Crystal	Symmetry	Case	lab value	Method	Remark	Result
orthorhombic BaYCuTe3	No. 63	Y on the Cu site	-	r²SCAN+rVV10 with HSE06 band edges	further charges may be stable	transition level above valence band (+2/+1) 1.04 eV; transition level below conduction band (+2/+1) 0.12 eV; transition level above valence band (+1/0) 1.13 eV; transition level below conduction band (+1/0) 0.03 eV
Zn3In2Se6	R3	Se on In's site, site 3a at 0 0 0.16, in the growth that favours it most	-	r²SCAN+rVV10 with HSE06 band edges	-	formation energy with Fermi level at valence band top (charge +1) 1.00 eV; formation energy with Fermi level at valence band top (charge 0) 1.73 eV; formation energy with Fermi level at valence band top (charge -1) 2.78 eV; formation energy with Fermi level at valence band top (charge -2) 4.94 eV; formation energy with Fermi level at valence band top (charge -3) 6.98 eV
Zn7P10	Fdd2	As on P's site, site 16b at 0.08 0.25 0.21, in the growth that favours it most	-	r²SCAN with HSE06 band edges	Its formation energy is below zero at every Fermi level, so either the crystal takes up this defect in bulk, or a competing phase that would limit it isn't listed	formation energy with Fermi level in mid gap -0.11 eV
zinc blende cadmium oxide	-	(110)-oriented surface, outermost layer CdO, subsurface CdO	CdO (Fm-3m): mean surface energy = 0.5 J/m² (rough surface enthalpy from heat of dissolution of powder, heat of solution calorimetry)	DFT-r2SCAN	-	surface energy 0.91 J/m²
tetragonal HfNb2Si2	No. 127	neutral vacant Hf site, Hf-rich	-	DFT-r2SCAN	-	unrelaxed formation energy 3.80 eV; change of net moment 0.0 μB
hexagonal WCo7	No. 187	neutral vacant W site, W-rich	-	DFT-r2SCAN	-	defect formation energy 0.88 eV
rhombohedral barium arsenate (Ba3(AsO4)2)	No. 166	K substitutional on Ba, Wyckoff site 6c, atomic coordinates 0, 0, 0.21	-	DD-RSH-CAM	further charges may be stable	transition level above valence band (+1/0) 1.46 eV; transition level below conduction band (+1/0) 6.85 eV; transition level above valence band (0/-1) 2.21 eV; transition level below conduction band (0/-1) 6.11 eV
monoclinic C12H18Br4	No. 9	vacant Br site, Wyckoff 4a, (x, y, z) = (0.36, 0.02, 0.31), μi fixed by the compound's decomposition products	-	r²SCAN+rVV10 with HSE06 band edges	-	formation energy with Fermi level in mid gap 1.27 eV
orthorhombic Cs2MgCl4	No. 62	(101)-oriented surface, outermost layer a half layer of Cl, subsurface a half layer of Cl and CsMg, from the bulk band edges	-	DFT-HSE06	-	electron affinity 1.66 eV
ZrO2	-	Sn migration by the interstitial mechanism, monoclinic, charge 0	-	DFT-r2SCAN	this method missed its lab check	migration barrier (along [1 0 1]) 2.17 eV
tetragonal Zn2GaPN4	No. 82	Ga on the Zn site, site 2a: 0 0 0	-	DFT-HSE06	-	transition level above valence band (+1/0) 3.84 eV; transition level below conduction band (+1/0) 0.04 eV
stannite-type copper manganese tin selenide	-	(001)-oriented surface, outermost layer a half layer of Cu, subsurface 2 Se, pattern: 2 of 2 that end so	-	DFT-r2SCAN	-	moment within spheres of topmost atoms (Mn) 4.28 μB
zinc blende gallium arsenide	No. 216	K substitutional on Ga, at the defect's most favorable μ limit	-	r²SCAN with HSE06 band edges	further charges may be stable	formation energy with Fermi level at valence band top (charge 0) 3.82 eV; formation energy with Fermi level at valence band top (charge -1) 4.36 eV; formation energy with Fermi level at valence band top (charge -2) 5.14 eV
tetragonal LaPtGa2Ge	No. 107	(001)-oriented surface, outermost layer La, subsurface Ge and, on the other side, outermost layer Pt, subsurface 2 Ga	-	DFT-r2SCAN	-	mean surface energy 1.44 J/m²; mean tensile surface stress averaged over directions -0.1 N/m
rhombohedral CdAl4As4Se	No. 160	C substitutional on As, 3a (0, 0, 0.85), allowed μi giving the lowest defect ΔHf	-	r²SCAN with HSE06 band edges	-	formation energy with Fermi level in mid gap 1.19 eV
ZrW2	Fd-3m	(110) surface, ending in half a plane of W over ZrW	-	DFT-r2SCAN	-	tensile surface stress averaged over directions 2.8 N/m